| crystal | case | method | remark | thermochemical threshold at 0 K [eV] |
|---|---|---|---|---|
| SnCl(NH₂)₂⁻ formation by electron attachment to gas-phase SnCl₂(NH₂)₂ with loss of a neutral chlorine atom | - | B2GP-PLYP-D3(BJ)//ωB97X-D3(BJ) | not checked against measurements | 0.95 |
| gas-phase dissociative electron attachment e⁻ + AlH(NMe2) → AlH + NMe2⁻ | - | r²SCAN-D4//ωB97X-D3(BJ) | not checked against measurements | 2.22 |
| gas-phase dissociative electron attachment e⁻ + Ru(allyl)2 → Ru(allyl)⁻ + allyl | - | PBE0-D3(BJ)//ωB97X-D3(BJ) | not checked against measurements; a ground state's spin is unsure; lacks the spin-orbit correction | 2.69 |
| the gas-phase ion-pair formation e⁻ + GeBr2I → GeBr2⁺ + I⁻ + e⁻ | - | ωB97M-V//ωB97X-D3(BJ) | not checked against measurements | 7.47 |
| Ti(OH)⁻ formation by electron attachment to gas-phase TiF(OH) with loss of a neutral fluorine atom | - | PBE0-D3(BJ)//ωB97X-D3(BJ) | not checked against measurements | 5.79 |
| gas-phase dissociative ionization e⁻ + InMe(SiMe3) → In(SiMe3)⁺ + CH3 + 2 e⁻ | - | CCSD(T)//ωB97X-D3(BJ) | not checked against measurements | 7.76 |
| the gas-phase dissociative ionization e⁻ + Pt(PF3)2 → Pt(PF3)⁺ + PF3 + 2 e⁻ | - | PBE0-D3(BJ)//ωB97X-D3(BJ) | not checked against measurements | 10.62 |
| SiHI⁻ formation by electron attachment to gas-phase SiHFI with loss of a neutral fluorine atom | - | PBE0-D3(BJ)//ωB97X-D3(BJ) | not checked against measurements | 3.45 |
| gas-phase dissociative electron attachment e⁻ + Zn(iPr)2 → Zn(iPr) + iPr⁻ | - | B2GP-PLYP-D3(BJ)//ωB97X-D3(BJ) | not checked against measurements | 2.82 |
| the gas-phase dissociative electron attachment e⁻ + CF2=CFCH=CH2 → CF2CFCHCH⁻ + H | parent molecule: 1,1,2-trifluoro-1,3-butadiene | r²SCAN-D4//ωB97X-D3(BJ) | not checked against measurements | 3.36 |
| the gas-phase ion-pair formation e⁻ + BMe2F → BMeF⁺ + CH3⁻ + e⁻ | - | r²SCAN-D4//ωB97X-D3(BJ) | not checked against measurements | 11.36 |
| ion-pair production in the gas phase (e + ZrCl₃(NCO) → ZrCl₂(NCO)⁺ + Cl⁻ + e) | - | B2GP-PLYP-D3(BJ)//ωB97X-D3(BJ) | not checked against measurements | 9.07 |
| process WOCl₄(g) + e⁻ → WCl₄(g) + O⁺(g) + 2e⁻ | - | CCSD(T)//ωB97X-D3(BJ) | not checked against measurements; some of this molecule's thresholds have a large triples correction | 19.70 |
| gas-phase dissociative electron attachment e⁻ + AsH2(OtBu) → AsH(OtBu)⁻ + H | - | r²SCAN-D4//ωB97X-D3(BJ) | not checked against measurements | 1.85 |
| gas-phase ion-pair formation e⁻ + Mo(iPrCp)2H2 → Mo(iPrCp)H2⁺ (rearranged) + iPrCp⁻ + e⁻ | - | ωB97M-V//ωB97X-D3(BJ) | not checked against measurements | 9.57 |
| gas-phase ion-pair formation e⁻ + GaH(NMe3) → Ga(NMe3)⁺ + H⁻ + e⁻ | - | PBE0-D3(BJ)//ωB97X-D3(BJ) | not checked against measurements | 6.92 |